DFT results

Within PBEsol, Ag3Ca3PSb2 in P-62m, No. 189 is found to have an E_form of -0.72 eV/atom.
ZrY2Mg6 in P6/mmm, No. 191 was studied in WC, where its E_form equals 0.00 eV/atom.
Within vdW-DF3-opt2, a two-dimensional (2D) nanosheet of hexagonal ditungsten trinitride (layer count 1) is found to have an E_form of -0.24 eV/atom.
germanium oxide in Ibam, No. 72 was studied in PBEsol, where its E_form equals -1.58 eV/atom. As measured, GeO2 (phase not stated) has a formation enthalpy of -558 kJ/mol (298 K).
Within PBEsol, Sc5GeSe2S3 in C2/m is found to have an E_form of -1.73 eV/atom.
GaAu5Ba2 in I4mm, No. 107 was studied in MACE-MPA-0 (machine-learned potential), where its E_form equals -0.56 eV/atom.
YPtAl in Pnma was studied in r²SCAN, where its E_form equals -1.26 eV/atom.
Within r²SCAN, Cu4AgCo2 in R3m, No. 160 is found to have an E_form of 0.17 eV/atom.
ZrPtSe2Te2 in Cm was studied in r2SCAN-L (remark: doubtful: it includes the strain energy of another functional's geometry), where its E_form equals -0.79 eV/atom.
PtCdAg3 in Cm was studied in r²SCAN, where its E_form equals -0.11 eV/atom.
Within LDA, altaite (lead monotelluride) (remark: doubtful: it includes the strain energy of another functional's geometry) is found to have an E_form of -0.33 eV/atom. In the lab, it shows a formation enthalpy of -69.45 kJ/mol (298 K).
Within PBEsol, KNaC2 in Pnma is found to have an E_form of 0.28 eV/atom.
Within r²SCAN, ZrHfAg2Sc2S8 in C2/m, No. 12 is found to have an E_form of -1.64 eV/atom.
Within WC, HgMg3Se4 in P-43m, No. 215 is found to have an E_form of -1.01 eV/atom.
Fe2CoAl in F-43m was studied in PET-OMat-S (machine-learned potential), where its E_form equals -0.27 eV/atom.
Within HSE06, NiPtBa2 in R3m, No. 160 (remark: doubtful: it includes the strain energy of another functional's geometry) is found to have an E_form of -0.44 eV/atom.